{"formula": "monoclinic WMo4", "sg": "C2/m, no. 12", "xc": "DFT (r2SCAN)", "modulus of rigidity (G) [GPa]": 133, "elastic modulus [GPa]": 345}
{"formula": "hexagonal MoRu7", "sg": "P-6m2, no. 187", "xc": "DFT (r2SCAN)", "mean atomic volume [Å3/atom]": 13.7}